Calculated properties

DFT-PBEsol gives Cu8SiGe3 (space group I4mm) an electronic density of states near the Fermi level (within about 0.4 eV) of 0.330 states/eV per atom and an enthalpy of mixing ΔH_mix from the P4/nmm end members Cu2Ge and Cu2Si of 3.566 meV atom⁻¹.
DFT-PBEsol predicts that the (11-20) face of FeCo6Pd (space group P3m1) (3.8 Å thick film) has a work function Φ of 4.55 eV.
optB88-vdW gives the (110) face of La2RhPdGe4 (space group Amm2) (4.6 Å thick film) an electronic density of states near the Fermi level (within about 0.2 eV) of 0.717 states/eV per atom.
DFT (LDA) gives the (101) face of TlInF3 (space group I4/mmm) (12.7 Å thick film) (remark: doubtful) a work function Φ of 4.55 eV.